V_O–2H complex near the interface of a-Al2O3 on a-InGaZn4O7, at a depth of 6.4 Å in amorphous InGaZn4O7 from interface 1 by r2SCAN (remark: one site in one model; one charge is only metastable; the glass itself may hold the carrier; the passivant doesn't stay bonded at the defect; a nearby site is lower; a lower state of another sort isn't counted; includes a wider rearrangement of the stack; the same calculation in HSE06 missed its lab check) → +2/0 trap level above the valence band edge of amorphous InGaZn4O7 1.86 eV
single oxygen vacancy with an added NH unit near the amorphous HfO2/amorphous InGaZn4O7 heterointerface, at a depth of 0.2 Å in amorphous HfO2 from interface 1 by HSE06 (remark: one site in one model; the glass itself may hold the carrier; the passivant doesn't stay bonded at the defect; includes a wider rearrangement of the stack; this method missed its lab check) → +3/0 trap level above the valence band edge of amorphous InGaZn4O7 1.96 eV